* SnSi2Ge3 (space group Imm2), +1% uniaxial strain along [001]: DFT-PBEsol min. optical phonon freq. at Γ (imag. as negative) 61.61 cm-1